According to r2SCAN, Y$_{5}$AgIn$_{4}$ (#123) has a formation energy from the elements of -0.57 eV/atom.

According to r2SCAN, a neutral vacant molybdenum site (VMo) (site 3 of 4) in NbMo$_{15}$ (#221) (32-atom cell, Mo-rich) has an energy of formation of 3.51 eV.

At the HSE06 level, the (110) Sc$_{4}$ZrNi$_{5}$ surface (#123) (6.6 Å film) (remark: doubtful: it includes the strain energy of another functional's geometry) shows a surface energy of 1.37 J m⁻².

According to r2SCAN, the (010) surface of MoCS (Cmc21) (20.2 Å film) (remark: doubtful: it includes the strain energy of another functional's geometry) has a surface energy of 0.87 J m⁻².

At the MS1 level, the (100) Cu$_{2}$AlBS$_{4}$ surface (#82) (5.1 Å film) (remark: doubtful: the cells may differ in a second way, such as a distortion that only some of them made, so their differences needn't come from the stated change) shows an ionization potential of 5.26 eV.

At the HSE06 level, Re substituting for Fe in FeSi (Pm-3m) (1 in 16) shows an energy of substitution of 0.09 eV.

According to PBEsol, a neutral Be interstitial in BeHg6Te7 (R3) (28-atom cell, from the pure elements) has an energy of formation of 1.15 eV.

At the PBEsol level, the (110) Cr$_{4}$SnS$_{8}$ surface (#216) (10.6 Å film) shows a workfunction of 5.02 eV.